Computed values

Calculations on an antipolar Pbca ZrO₂ (001) slab in vacuum (6 cation layers) (a × b × c = 10.1 × 5.3 × 5.1 Å for indexing, unterminated, 1 Al_Zr and 1 H_i in a 53 Å² surface cell, dopants in the sub-surface cation layer) with r²SCAN on r²SCAN+rVV10 geometries (remark: the same calculation in r2SCAN+rVV10 missed its lab check; includes a lasting rearrangement of the host; includes a lasting rearrangement of the host with the dopants in the middle; includes a rearrangement of a face with the dopants in the middle) yield an E_seg (referenced to the film center, negative if favorable) of -1.133 eV per Al.